| Formula | Symmetry | Theory | Remark | ΔE<sub>f</sub> [eV per atom] |
|---|---|---|---|---|
| AgNiIn2Bi2 | F222 | rev-vdW-DF2 | - | 0.05 |
| Ta2Ni3Ir | R-3m | r²SCAN-L | - | -0.32 |
| BaSrHf2O6 | No. 146 | r²SCAN | - | -3.54 |
| rhombohedral K<sub>2</sub>CdSnCl<sub>6</sub> | No. 148 | HSE06 | - | -1.52 |
| B2Al2NP3 | C2 | HSE06 | - | -0.46 |
| tetragonal Sc<sub>2</sub>RhPd | No. 123 | LDA | - | -0.96 |
| Cs2LiAg3Cl4I2 | P1 | r²SCAN+D3(BJ)-ATM+SOC | doubtful: it includes the strain energy of another functional's geometry | -1.36 |
| NbRh2Al | P4/mmm | RPA@r²SCAN | - | -0.79 |